According to r2SCAN on HSE06 geometries, As on Ge's site next to a vacancy of Ge in diamond-cubic Ge (Fd-3m) (at the measured lattice, charge -2, spin 1/2, about Cs symmetry, nucleus: Ge with 4 Ge at 2.46 to 2.53 Å, 2.53 Å from the atom with the most spin, mean of 2 alike) (remark: probably depends on the cell's size; sensitive to the k-mesh; the isotropic part lacks core polarization) has a ⁷³Ge Fermi contact hyperfine interaction of -26.0 MHz and an anisotropic ⁷³Ge hyperfine coupling constant b (A∥ = a + 2b) of -3.32 MHz.